DFT results

Formula	Space group	System	Method	Remark	Result
tetragonal SrCuSeF	P4/nmm	-	GGA-PBEsol	doubtful	reciprocal of the direction-averaged inverse hole effective mass 0.609 m0
monoclinic RbTaP2O8	C2/m	uniaxially strained by +1.5% along [001]	r²SCAN	doubtful	reciprocal of the direction-averaged inverse hole effective mass 3.627 m0
trigonal ordered In0.75Ga0.25Se	P3m1	-	GLLB-SC	-	reciprocal of the direction-averaged inverse hole effective mass 0.240 m0
GeBr4	I-42m	at 6 GPa	TASK	doubtful	reciprocal of the direction-averaged inverse hole effective mass 0.803 m0
triclinic C18H10Cl2	P-1	at p = 2 GPa	r²SCAN+D3(BJ)	doubtful: two programs disagree under rVV10	reciprocal of the direction-averaged inverse hole effective mass 2.388 m0
Cs2SCl4Br2	I4/mmm	-	GGA-PBEsol	-	reciprocal of the direction-averaged inverse hole effective mass 2.066 m0; Voigt–Reuss–Hill shear modulus 6.71 GPa; Young's modulus (Voigt–Reuss–Hill average) 16.93 GPa; elastic tensor component C11 23.04 GPa; elastic tensor component C12 5.91 GPa
cubic Au2MoO4	Fd-3m	-	AM05	-	reciprocal of the direction-averaged inverse hole effective mass 2.300 m0
triclinic Cu2ZnGeS2Se2	P1	-	GGA-PBEsol	doubtful: the gap is so narrow that the bands may be inverted	reciprocal of the direction-averaged inverse hole effective mass 0.187 m0
orthorhombic Mg2CdS2Te	Cmc21	biaxially strained by +3% in the (001) plane	r²SCAN	doubtful	reciprocal of the direction-averaged inverse hole effective mass 1.557 m0
monoclinic S	P21/c	at p = 2 GPa	rev-vdW-DF2	doubtful	reciprocal of the direction-averaged inverse hole effective mass 1.248 m0
orthorhombic MgSc2SnN4	Pmm2	-	optB88-vdW	-	reciprocal of the direction-averaged inverse hole effective mass 0.307 m0
C4H5N3O2	P1	-	DFT-LDA	-	reciprocal of the direction-averaged inverse hole effective mass 1.732 m0
trigonal Mg2Zn6S5Se3	P3m1	-	GGA-PBEsol	-	reciprocal of the direction-averaged inverse hole effective mass 0.446 m0
MgCd2Zn2O5	Cm	-	r²SCAN	-	reciprocal of the direction-averaged inverse hole effective mass 0.546 m0
wolframite InTaO4	P2/c	biaxially strained by +2% in the (010) plane	mBJ	doubtful	reciprocal of the direction-averaged inverse hole effective mass 2.437 m0
tetragonal B2CSe	I-42d	-	mBEEF	-	reciprocal of the direction-averaged inverse hole effective mass 0.338 m0
InScN2	P-3m1	-	HSE	doubtful	reciprocal of the direction-averaged inverse hole effective mass 0.937 m0
triclinic C14H12O8S4	P-1	-	rVV10	-	reciprocal of the direction-averaged inverse hole effective mass 2.093 m0
rhombohedral In2ZrCl6	R-3	-	r²SCAN+rVV10	-	reciprocal of the direction-averaged inverse hole effective mass 0.878 m0
RbKZnSe	F-43m	-	r²SCAN	-	reciprocal of the direction-averaged inverse hole effective mass 0.653 m0; Voigt–Reuss–Hill shear modulus 9.80 GPa; Young's modulus (Voigt–Reuss–Hill average) 24.87 GPa; elastic tensor component C11 27.06 GPa; elastic tensor component C12 13.33 GPa
cubic Hg4P6N12O	I-43m	-	BEEF-vdW	-	reciprocal of the direction-averaged inverse hole effective mass 2.765 m0
cubic MgBe3Se4	P-43m	(001) biaxial strain, ε∥ = +3%, ε⊥ = 0	TASK	-	reciprocal of the direction-averaged inverse hole effective mass 0.569 m0
monoclinic CuCdAlTe3	Cm	-	MVS	doubtful	reciprocal of the direction-averaged inverse hole effective mass 0.403 m0
monoclinic NiN4H6O4	C2/m	at p = 4 GPa	r²SCAN+rVV10	doubtful	reciprocal of the direction-averaged inverse hole effective mass 6.802 m0